First-principles data

* ferroelectric LiTaO3, Ga-for-Ta substitution (Ga_{Ta}): r2SCAN magnitude of the Ga displacement from its lattice site for defect charge +4 0.89 Å, magnitude of the Ga displacement from its lattice site for defect charge +3 0.91 Å, nearest-neighbour distance dNN of Ga (neighbour: O), charge +2 1.80 Å, magnitude of the Ga displacement from its lattice site for defect charge +2 0.65 Å